First-principles data

Formula	Case	Method	Remark	Initial-state ΔBE(Zn 1s) vs. the Zn mean in the defect-free film [eV]	Initial-state Zn 1s core-level binding energy shift relative to the same atom in the defect-free structure [eV]
low-density a-InGaZnO4 (ρ = 5.24 g/cm³)	Zn atom (bonded to 3 O and 1 H; to 4 O without the defect; 2.02 Å from the defect) at an O vacancy holding two H (charge +2; as one H on metal and a hydroxyl; the missing O was bonded to 2 Ga and 1 Zn; nearest metals Ga at 1.8 Å, Zn at 2.0 Å, Ga at 2.7 Å, Zn at 3.1 Å and Zn at 3.6 Å)	r²SCAN	not checked against measurements; a learned potential made the glass; without the cell's charged background, about 0.2 eV higher per unit of positive charge; with the core hole its sign may differ	0.44	0.57